Simulation summary

## AgW₃ in Fm3̄m
r2SCAN results
density of states within about 0.4 eV of the Fermi level: 0.942 states/eV per atom

## Nb₄C₃Si in P6₃/mmc, Hf-for-Nb substitution (3-fold site), with 4.17% hafnium
PBEsol results
density of states within about 0.4 eV of the Fermi level: 0.401 states/eV per atom

## IrRhAl₄ in I4/mmm, neutral interstitial N atom, cell size N_atoms = 24
PBE results
density of states within about 0.4 eV of the Fermi level: 0.311 states/eV per atom

## Sn₅Ge₃Si₂ in Cm, Sb-for-Sn substitution (next to 4 Sn), 1 in every 15 substituted
PBEsol results
remark: doubtful
density of states within about 0.4 eV of the Fermi level: 0.170 states/eV per atom

## Ti₃Nb₂CN₄ in Cm
PBEsol results
density of states within about 0.4 eV of the Fermi level: 0.391 states/eV per atom

## InGaBi₂ in R3m, Se-for-Bi substitution (next to 3 Ga and 1 In), with 7.14% selenium
LDA results
density of states within about 0.4 eV of the Fermi level: 0.168 states/eV per atom

## NbMoS2Se2 in P-6m2, neutral Mo vacancy, 24-atom cell
optB88-vdW results
density of states within about 0.4 eV of the Fermi level: 0.703 states/eV per atom

## Nb₂CN in P3m1, Ta-for-Nb substitution (site 1 of 6), with 16.7% tantalum
r2SCAN results
density of states within about 0.4 eV of the Fermi level: 0.378 states/eV per atom

## fcc Al, neutral vacancy, cell size N_atoms = 27
r2SCAN results
remark: doubtful
density of states within about 0.4 eV of the Fermi level: 0.324 states/eV per atom

## TaNbN₂ in P6̄m2, neutral N monovacancy, cell size N_atoms = 36
LDA results
density of states within about 0.4 eV of the Fermi level: 0.202 states/eV per atom

## WZrS₄ in P6̄m2, neutral W monovacancy, cell size N_atoms = 24
vdW-DF results
remark: doubtful
density of states within about 0.4 eV of the Fermi level: 0.493 states/eV per atom

## lautite (CuAsS)
PBEsol results
density of states within about 0.4 eV of the Fermi level: 0.108 states/eV per atom

## MoSiC2 in P63mc, Sb substituting for Si, 1 in 8
PBE results
density of states within about 0.4 eV of the Fermi level: 0.475 states/eV per atom

## Hf₂TaC₃ in Immm
PBE results
density of states within about 0.4 eV of the Fermi level: 0.224 states/eV per atom
Drude plasma energy (mean over directions): 5.556 eV
resistivity times mean free path, ρλ (mean over directions): 12.61 10⁻¹⁶ Ω m²
energy of mixing from TaC and HfC in the Fm-3m structure: -37.27 meV/atom

## NbMo₂WS₃Se₅ in Pm
r²SCAN+rVV10 results
remark: doubtful
density of states within about 0.4 eV of the Fermi level: 0.246 states/eV per atom

## In2GaSb3 in P3m1
PBE+D3 results
remark: doubtful
density of states within about 0.4 eV of the Fermi level: 0.051 states/eV per atom

## LaIrSi₃ in I4mm, neutral Si monovacancy (5-fold site), cell size N_atoms = 25
r2SCAN results
density of states within about 0.4 eV of the Fermi level: 0.302 states/eV per atom

## Hf₂TaNb₂C₅ in C2/m
r²SCAN+rVV10 results
density of states within about 0.4 eV of the Fermi level: 0.283 states/eV per atom

## Ir3Pt in Cmmm
vdW-DF-cx results
density of states within about 0.4 eV of the Fermi level: 1.232 states/eV per atom

## HfTi2N3 in Immm
PBE results
density of states within about 0.4 eV of the Fermi level: 0.418 states/eV per atom

## BaMn₂As₂ in I4/mmm, Si-for-As substitution, 1 in every 10 substituted
PBEsol results
remark: not the ground state
density of states within about 0.4 eV of the Fermi level: 0.741 states/eV per atom
spin polarisation near the Fermi level: -19.12 %
net spin moment of the cell: 20.37 μB
largest spin moment on one atom: 2.122 μB

## MoNiP in P6̄2m, As-for-P substitution (3-fold site), 1 in every 9 substituted
r2SCAN results
density of states within about 0.4 eV of the Fermi level: 0.649 states/eV per atom

## TaTi2C2Si in P3m1, Ga substituting for Si (next to 6 Ti), 25% Ga
PBEsol results
density of states within about 0.4 eV of the Fermi level: 0.340 states/eV per atom

## half-Heusler CdCuSb
PBEsol results
remark: doubtful: the k-mesh, or the interpolation on it, may be too coarse
density of states within about 0.4 eV of the Fermi level: 0.272 states/eV per atom